ZrTa5C4 (P3m1) by PET-OMAD-S (machine-learned potential) → lowest optical phonon at the zone centre (negative if imaginary) -45.19 cm⁻¹